Q: What does r2SCAN, with independent particles give for CaMg8Ag4 in I4/mmm?
A: The 193 nm k value of the film is 1.38 and the film n at 193 nm is 0.48.